Computed values

CoIn3 (space group #136) / optPBE-vdW (remark: doubtful: the average over energy may be far from the value at the Fermi level itself, and can even change the other way) / average DOS within approximately ±0.4 eV of the Fermi level 0.458 states/eV per atom
HgHO (space group C2/m) / r2SCAN+D3(BJ) / ΔHf -0.12 eV per atom
Ba2FeNbO6 (space group #123), started as Cm / r²SCAN / average DOS within approximately ±0.2 eV of the Fermi level 0.148 states/eV per atom / spin polarization around the Fermi energy -55.34 % / largest atomic spin magnetic moment 4.001 μB / structural energy difference relative to the P4/mmm form 0.00 meV per atom
ScHfAu4Si2 (space group #38) / HSE12s+SOC / average DOS within approximately ±0.2 eV of the Fermi level 0.227 states/eV per atom